[PBEsol on r2SCAN geometries] MIM structure with a monoclinic HfO2(001) dielectric and TiN(111) electrodes, interstitial N (1.4 Å outside the electrode's outer plane; nearest its centre are N at 0.0 Å, Ti at 2.1 Å and Hf at 2.1 Å) in a stack (remark: atoms' shifts narrowly missed their lab check; one small model of the interface): initial-state Ti 2p binding-energy shift caused by the defect (one atom 2.1 Å from the defect's centre) = 0.13 eV, initial-state Hf 4f binding-energy shift caused by the defect (one atom 2.1 Å from the defect's centre) = 0.12 eV, initial-state Hf 4f binding-energy shift caused by the defect (one atom 2.2 Å from the defect's centre) = 0.10 eV, initial-state Ti 2p binding-energy shift caused by the defect (one atom 2.2 Å from the defect's centre) = 0.14 eV, initial-state Ti 2p binding-energy shift caused by the defect (one atom 2.3 Å from the defect's centre) = 0.17 eV, initial-state O 1s binding-energy shift caused by the defect (one atom 2.7 Å from the defect's centre) = -0.18 eV